DFT results

We ran r2SCAN+U on monoclinic Cu2Ge3O8 (space group C2/m) and found that its r2SCAN+U BTE phonon MFP at 50% thermal conductivity accumulation at room temperature is 75.3 nm, its four-phonon contribution to the total scattering rate of heat-carrying phonons at room temperature (BTE, r2SCAN+U) is 3.4 % and its Δκ_lat/κ_lat on full isotopic enrichment of every element (r2SCAN+U, 300 K) is 1.2 %.

We ran r²SCAN on cubic IrScBa2O6 (space group Fm-3m) and found that its cell volume per atom is 13.5 Å^3/atom.

When MgBe4Se5 (space group I-4) is calculated with HSE, the computed direct gap Eg^dir is 4.08 eV.

We ran r2SCAN+rVV10 on tetragonal InTe (space group I4/mcm) and found that its ρ is 6.28 g cm⁻³, its cohesion energy is 2.95 eV atom⁻¹ and its density of states at the Fermi level is 0.024 per eV per atom. Experiment gives it a density of 6.29 g/cm³ (298 K).

When RbCuSiTe3 (space group P213) (temperature: 300) is calculated with Boltzmann equation in PET-MAD, on a structure that the potential relaxed and DFT didn't, the MLIP-BTE fraction of phonon thermal conductivity arising from intermode tunneling at room temperature is 69.26 %, the 4ph share of the total scattering rate of heat-carrying phonons at room temperature (phonon BTE with an ML potential) is 9.5 %, the Λ50 at room temperature (phonon BTE, MLIP) is 10.1 nm, the a-axis lattice thermal conductivity at room temperature (BTE, machine-learned potential) is 0.20 W/m·K, the lattice thermal conductivity along the b axis at room temperature from the Boltzmann transport equation with a machine-learning potential is 0.20 W/m·K and the lattice thermal conductivity along the c axis at room temperature (BTE, MLIP) is 0.20 W/m·K.

When orthorhombic PdAg2O2 (space group Immm) (temperature: 300) is calculated with derived from AMSET without the carriers' screening of phonons (r2SCAN's bands fitted to HSE06's, with spin-orbit coupling), and from the phonons' Boltzmann equation (r2SCAN+rVV10), the maximum figure of merit zT under electron doping at room temperature based on the computed lattice thermal conductivity is 0.02.

We ran self-consistent phonons (a learned potential corrected by r2SCAN+rVV10, on DFT's structure as the potential relaxed it when warm) on tetragonal TlRh2Zr2Li2Sb (space group I-42d) (temperature: 300) and found that its lowest static phonon frequency in the supercell at room temperature (SCPH, r2SCAN-corrected potential) is 62 cm-1, its static frequency of the softest cell-doubling mode at room temperature (SCPH, r2SCAN-corrected potential) is 62 cm-1, its static frequency of the lowest Γ-point optical phonon at room temperature from SCPH with an r2SCAN-corrected potential is 81 cm-1, its static frequency of the softest zone-centre optic mode, when that mode is polar, from SCPH at room temperature using an r²SCAN-corrected interatomic potential is 81 cm-1, its degree of anharmonicity at room temperature (SCPH, machine-learned potential corrected to r2SCAN+rVV10) is 0.16 and its mean atomic volume at room temperature by SCPH with an r²SCAN-corrected machine-learned force field is 16.86 Å^3/atom.

When the (100) β-SO3 surface (space group P21/c) is calculated with r2SCAN+rVV10, the γ_surf is 0.11 J m-2.